First-principles data

r2SCAN+rVV10 run on Sn₂Ge₂Sb₅ in R-3m, rhombohedral finished: volumetric mass density = 6.11 g/cm^3, E_hull (compound itself excluded from the hull) = 35 meV/atom, cohesive energy of the solid = 3.20 eV atom⁻¹, total density of states (TDOS) at E_F = 0.07 per eV per atom
r2SCAN+rVV10 run on AlFeSb in F-43m, cubic finished: volumetric mass density = 6.25 g/cm^3
DFT (r2SCAN) run on SnRhCoHf in F-43m, cubic finished: volumetric mass density = 11.77 g/cm^3, E_hull (compound itself excluded from the hull) = 4 meV/atom, cohesive energy of the solid = 5.57 eV atom⁻¹, total density of states (TDOS) at E_F = 0.15 per eV per atom
revTPSS run on TaNbIr8 in Amm2 finished: volumetric mass density = 20.73 g/cm^3, total density of states (TDOS) at E_F = 0.44 per eV per atom
DFT (r2SCAN) run on Os₂Na₃Sb₅ in Pc, monoclinic, spin polarization neglected finished: volumetric mass density = 7.41 g/cm^3, cohesive energy of the solid = 3.38 eV atom⁻¹
DFT (r2SCAN) run on Zr3Mo2Co2Si2 in P21 finished: volumetric mass density = 7.30 g/cm^3, E_hull (compound itself excluded from the hull) = 78 meV/atom, cohesive energy of the solid = 5.75 eV atom⁻¹, total density of states (TDOS) at E_F = 0.75 per eV per atom
DFT (r2SCAN) run on SnTa in P-3m1, trigonal finished: volumetric mass density = 9.36 g/cm^3, E_hull (compound itself excluded from the hull) = 90 meV/atom, cohesive energy of the solid = 5.57 eV atom⁻¹, total density of states (TDOS) at E_F = 0.62 per eV per atom
r2SCAN+rVV10 run on YInHfTe5 in P3m1 finished: volumetric mass density = 6.25 g/cm^3, E_hull (compound itself excluded from the hull) = 65 meV/atom, cohesive energy of the solid = 4.23 eV atom⁻¹
DFT (r2SCAN) run on Y2AgCuO4 in P-4m2 finished: volumetric mass density = 6.48 g/cm^3, E_hull (compound itself excluded from the hull) = 80 meV/atom, cohesive energy of the solid = 5.83 eV atom⁻¹, total density of states (TDOS) at E_F = 0.09 per eV per atom
DFT (r2SCAN) run on NiGe₃ in P-1, triclinic finished: volumetric mass density = 6.37 g/cm^3, E_hull (compound itself excluded from the hull) = 68 meV/atom, cohesive energy of the solid = 4.14 eV atom⁻¹, total density of states (TDOS) at E_F = 0.20 per eV per atom
DFT (r2SCAN) run on Ga₇B₃ in R-3m, rhombohedral finished: volumetric mass density = 5.10 g/cm^3, E_hull (compound itself excluded from the hull) = 182 meV/atom, cohesive energy of the solid = 3.66 eV atom⁻¹, total density of states (TDOS) at E_F = 0.21 per eV per atom
DFT (r2SCAN) run on D019 GaFe₃ finished: volumetric mass density = 8.07 g/cm^3, E_hull (compound itself excluded from the hull) = 38 meV/atom, cohesive energy of the solid = 4.30 eV atom⁻¹, total density of states (TDOS) at E_F = 0.49 per eV per atom
DFT (r2SCAN) run on Cr₄CH₂ in Pbam, orthorhombic finished: volumetric mass density = 5.98 g/cm^3, E_hull (compound itself excluded from the hull) = 136 meV/atom, cohesive energy of the solid = 3.71 eV atom⁻¹, total density of states (TDOS) at E_F = 0.33 per eV per atom
DFT (r2SCAN) run on Ta2PtSn3 in P-3m1 finished: volumetric mass density = 10.82 g/cm^3, E_hull (compound itself excluded from the hull) = 98 meV/atom, cohesive energy of the solid = 5.42 eV atom⁻¹, total density of states (TDOS) at E_F = 0.53 per eV per atom
r2SCAN+U run on In₂FeMnO₆ in Ibca, orthorhombic finished: volumetric mass density = 6.10 g/cm^3, E_hull (compound itself excluded from the hull) = 52 meV/atom
DFT (r2SCAN) run on AgNiCa₂ in Cmcm, orthorhombic finished: volumetric mass density = 4.20 g/cm^3, E_hull (compound itself excluded from the hull) = 82 meV/atom, cohesive energy of the solid = 3.05 eV atom⁻¹, total density of states (TDOS) at E_F = 0.63 per eV per atom